First-principles data

According to DFT-r2SCAN, a C_i center in α-alumina (defect charge of +4) (remark: such values missed their lab check, which had only other elements; metastable, as the same atoms form a lower defect) has an initial-state Al 2p core-level binding-energy shift relative to the perfect crystal (single atom 2.2 Å from the defect center, lower value of the 2 inequivalent sites at that distance) of 2.16 eV, an Al 2p BE(defective) − BE(pristine), initial state only, single atom, higher-valued of 2 kinds of site at 2.2 Å from the defect centre of 2.25 eV, an initial-state chemical shift of the aluminum 2p binding energy for one atom 2.3 Å from the centre of the defect, referenced to the perfect lattice of 1.72 eV, an initial-state chemical shift of the aluminum 2p binding energy for one atom 2.7 Å from the centre of the defect, referenced to the perfect lattice of 1.98 eV and an initial-state chemical shift of the aluminum 2p binding energy for one atom 2.9 Å from the centre of the defect, referenced to the perfect lattice of 1.48 eV.

At the DFT-r2SCAN level, Ti_Al–H_i in 2H-aluminum nitride (defect charge of 0) (remark: such values missed their lab check, which had only other elements) shows an average change in aluminum 2p binding energy from its perfect-crystal value for 2 atoms 2.3 Å from the defect center (initial-state approximation) of 0.06 eV, an average change in aluminum 2p binding energy from its perfect-crystal value for 2 atoms 2.7 Å from the defect center (initial-state approximation) of 0.15 eV, an initial-state chemical shift of the aluminum 2p binding energy for one atom 3.3 Å from the centre of the defect, referenced to the perfect lattice of 0.05 eV, an initial-state chemical shift of the aluminum 2p binding energy for one atom 3.5 Å from the centre of the defect, referenced to the perfect lattice of -0.01 eV and an initial-state chemical shift of the aluminum 2p binding energy for one atom 4.5 Å from the centre of the defect, referenced to the perfect lattice of -0.16 eV.

At the DFT-r2SCAN level, Vac_Al–Vac_As in cubic aluminum arsenide (defect charge of -2) (remark: such values missed their lab check, which had only other elements) shows an average change in aluminum 2p binding energy from its perfect-crystal value for 3 atoms 2.9 Å from the defect center (initial-state approximation) of 0.01 eV and an average change in aluminum 2p binding energy from its perfect-crystal value for 6 atoms 4.1 Å from the defect center (initial-state approximation) of -0.82 eV.